reaction Rh(C2H4)2(acac)(g) + 3 Zn(C2H5)2(g) → Rh(s) + 3 Zn(g) + 19/2 C2H4(g) + 2 CO(g) + 7/2 H2(g), acac: acetylacetonate by optB88-vdW//rev-vdW-DF2 (remark: this method missed its lab check, putting depositions too far uphill) -> electronic reaction energy 9.46 eV, reaction free energy with each gas at 1 bar (200 °C) -0.89 eV, reaction free energy with each gas at 1 bar (300 °C) -2.78 eV, reaction free energy with each gas at 1 bar (400 °C) -4.64 eV
bare Ru(0001), band of the umbrella of CH3 bonded to O (one mode per cell) at the reacting site before the step OMe* + H* → MeOH (earlier: MeOH dissociates at a bond to H), 1.0 nm² cell by r2SCAN+rVV10 (remark: such values missed their lab check in r2SCAN+rVV10) -> harmonic wavenumber 1441 cm-1, harmonic wavenumber with D in place of H 1086 cm-1
free-standing ZrO₂ slab (parent phase: tetragonal P42/nmc, orientation: (001), cation layers: 2), each surface loses 2 O per 26 Å² cell and gains 2 F per O lost, hkl referred to a 3.6 × 3.6 × 5.2 Å cell by one-shot HSE06 on r2SCAN+rVV10 orbitals and geometries (remark: not checked against measurements) -> energy of the crystal that it was cut from relative to the bulk monoclinic (P21/c) phase 96.6 meV per cation
AlAs, P in an interstitial position (Pᵢ) by DFT (r2SCAN) (remark: the guest may have taken a host atom's site; this charge state isn't settled) -> distance from the P atom to its nearest neighbour, As (charge +2) 2.32 Å
(0001) surface of β-Si₃N₄ bearing 6.0 NH₂ and 6.0 NH per square nanometer, band of the C-H stretch of CH bonded to two C and Hf (8 modes per cell) at the reacting site after the step N-H* + Hf(MeCp)2Me(OMe) → N-Hf(MeCp)2(OMe)* + CH4, in-plane cell area of 1.5 nm² by DFT (PBEsol) (remark: not checked against measurements; the product may have lower forms) -> infrared intensity (per cell, field normal to the surface) 11 km/mol
organosilica glass (SiCOH) with Si:CH3 = 3:1 (model composition Si₃₀C₁₀O₅₅H₃₀), one Xe atom, at the migration bottleneck of one glass model, centred 1.5 Å from the nearest atom before gas insertion, tightest contact 2.81 Å from guest Xe to host H by r2SCAN on r2SCAN+rVV10 geometries (remark: not checked against measurements; the glass is a bond-switching model) -> barrier to permeation (highest point of the easiest path through the glass, relative to the free gas) 1.38 eV, barrier to diffusion (highest point of the easiest path through the glass, relative to the lowest site) 1.35 eV
anatase TiO2 in I41/amd, Fe on Ti's site, charge -1, spin 5/2, about D2d symmetry, nucleus: Ti with 6 O at 1.87 to 1.99 Å, 3.75 Å from the atom with the most spin, mean of 4 alike by DD-PBE0 on HSE06 geometries (remark: not checked against measurements) -> quadrupole coupling eQVzz/h of ⁴⁷Ti -12.6 MHz
MeSO3H adsorbed on bare W(110), coverage 0.88 per nm², reacted: split into CH3SO2 (on W) and OH (on W), 1 S-O bond opened by r2SCAN+rVV10 (remark: this method missed its lab check; other products may be lower) -> reactive adsorption energy from the gas (negative if exothermic) -4.48 eV
one In atom on free-standing monolayer h-BN with a Stone-Wales defect, where it lands from above, in a periodic sheet of 72 atoms by HSE06+rVV10 on r2SCAN+rVV10 geometries (remark: the atom heals the defect) -> highest filled level relative to the vacuum (on the atom's side) -3.11 eV, lowest empty level relative to the vacuum (on the atom's side) -2.22 eV
Ta₃₆Si₅₄N₁₀ (amorphous), liquid-quenched by DFT (PBEsol) (remark: a learned potential made the glass) -> density of states at the Fermi level 0.42 states/(eV atom)
Er substituting for Al at the 180° domain wall on (101̄0) in wurtzite AlN, IDB* zigzag wall, q = 0, 93 Å² of wall per defect by HSE06 on r2SCAN+rVV10 geometries (remark: not checked against measurements) -> binding energy to the wall (positive if they attract) 0.045 eV, size of its energy difference between the two domains 0.000 eV
dissociation of adsorbed CH₃NCHO into adsorbed CH₃NCO and H on Cu(111) by rev-vdW-DF2 (remark: this method missed its lab check) -> activation barrier from the adsorbed reactant 1.33 eV
gaseous TaI4⁺, singlet, cation of: tantalum tetraiodide by ωB97X-D3(BJ) -> Hirshfeld charge on the Ta atom 0.39 e, Hirshfeld charge on each I atom 0.15 e
Ge(110) slab with H atoms on the remaining surface sites, band of the Ge-H stretch of GeH bonded to three Ge (3 modes per cell) at the reacting site after the step H2S(g) → SH* + H* (at two bonded surface atoms (bare Ge and bare Ge)), in-plane cell area of 1.4 nm² by DFT (PBEsol) (remark: the product may have lower forms) -> mean length of the stretching bonds 1.550 Å
a single Ru adatom on Mo(110) with Ni in a quarter of its top layer by r2SCAN+rVV10 (remark: the program warned about an electronic state; the added element's arrangement is assumed) -> distance to the nearest Mo atom (at the easiest hop's saddle) 2.25 Å, height above the clean surface's outermost atom (at the easiest hop's saddle) 1.77 Å, Bader charge (at the easiest hop's saddle) -0.51 e, magnitude of its Hirshfeld spin moment (at the easiest hop's saddle) 0.44 μB
(111)-oriented bixbyite In₂O₃ with a clean surface, reaction InCl3* + PMe3(g) → InCl3(PMe3)* at a top In atom (originally bonded to 5 O), surface area of 1.78 nm² per cell by r2SCAN+rVV10 (remark: not checked against measurements; a state may be metastable; the last uptake includes an O atom's return to its site) -> reaction energy of the ligand's uptake -0.95 eV
TiNiAs in Pnma, at the r2SCAN equilibrium geometry, lattice constants ordered b < a < c by r2SCAN + Boltzmann transport with a constant mean free path (remark: this method missed its lab check; the bands' parts of the mean Hall coefficient nearly cancel, so unequal scattering could change even its sign) -> apparent carrier density from the size of the mean Hall coefficient at 295 K 6.63 ×10²² cm⁻³, Hall mobility at 295 K per nm of mean free path 0.448 cm²/(V s)
neutral complex [Hf(NCS)(OH)₃(H₂O)₂] in water, distorted octahedral, singlet, ligand bound by 1 N; ligand, in any protonation state: thiocyanate by ωB97M-V/SMD//B3LYP-D4 with no outer waters -> Wiberg bond order from Hf to the ligand's N 0.48, lowest Wiberg bond order from Hf to hydroxide 0.82, highest Wiberg bond order from Hf to hydroxide 0.89, Wiberg bond order from Hf to water 0.30
amorphous In-Ga-Zn-O (In:Ga:Zn = 1:1:2), H atom (of a hydroxyl; nearest O at 1.018 and 1.58 Å; its O has Zn at 2.13 Å (which has 4 O), In at 2.17 Å (5 O), In at 2.39 Å (5 O)) at interstitial H (charge +1; as a hydroxyl; nearest metals In at 2.5 Å, Zn at 2.5 Å, In at 2.7 Å, In at 2.7 Å and Zn at 2.7 Å) by HSE06 on r2SCAN geometries (remark: such values missed their lab check, which had only other elements; a learned potential made the glass) -> quadrupole coupling C_Q of ²H 0.155 MHz, field-gradient asymmetry η 0.05
gas-phase dissociative electron attachment e⁻ + SnH2(NMe2)2 → SnH(NMe2)2⁻ + H by PBE0-D3(BJ)//ωB97X-D3(BJ) (remark: not checked against measurements) -> thermochemical threshold energy at 0 K 0.87 eV
gaseous ZrClI, name: chloroiodozirconium by binary-encounter-Bethe (BEB) theory on Hartree-Fock orbitals with an ωB97M-V threshold (remark: not checked against measurements; its ionization threshold is unsure; Hartree-Fock's electronic state may differ from DFT's) -> electron-impact ionization rate coefficient (Maxwellian electrons, kT = 2 eV) 9e-16 m³/s, electron-impact ionization rate coefficient (Maxwellian electrons, kT = 3 eV) 5.6e-15 m³/s, electron-impact ionization rate coefficient (Maxwellian electrons, kT = 5 eV) 2.9e-14 m³/s, electron-impact ionization rate coefficient (Maxwellian electrons, kT = 10 eV) 1.2e-13 m³/s
TiSi₂ in Fddd, chlorine trapped by the silicon vacancy, Cl coordinated by 5 Ti and 9 Si, vacancy formation energy included, Cl from HCl releasing H₂, removed Si referenced to elemental Si by r2SCAN+rVV10 on rescaled r2SCAN geometries (remark: not checked against measurements) -> solution energy (without zero-point energy) 1.85 eV, solution energy (with zero-point energy from r2SCAN) 1.84 eV
hydrogenated amorphous silicon carbonitride (SiCN:H) with 21% H (modelled as Si46N32C26H28), reaction Si-H + H2O → Si-OH + H2 of one molecule with one Si-H bond, at one 1.46 Å bond picked as typical, with the attacked Si bonded to 1 H and 3 N, and the leaving H to 1 Si by r2SCAN on r2SCAN+rVV10 geometries (remark: not checked against measurements; the glass is a bond-switching model; other bonds change too; this glass's gap and easiest reactions may be those of defects) -> energy of the molecule beside the bond before it reacts (relative to the free gas and the empty glass) -0.18 eV
amorphous In-Ga-Zn-O (In:Ga:Zn = 3:2:1), O atom (bonded to 3 In and 1 Ga; 2.88 Å from the defect) at an O vacancy (charge +2; the missing O was bonded to 2 In and 2 Ga; nearest metals In at 2.2 Å, Ga at 2.2 Å, Ga at 2.3 Å, In at 2.4 Å and In at 3.0 Å) by DFT (r2SCAN) (remark: not checked against measurements; a learned potential made the glass; includes a lasting rearrangement of the glass; without the cell's charged background, about 0.2 eV higher per unit of positive charge; with the core hole its sign may differ) -> initial-state O 1s binding-energy shift (relative to its element's mean in the defect-free film) 0.35 eV, initial-state O 1s binding-energy shift (relative to the same atom without the defect) 0.28 eV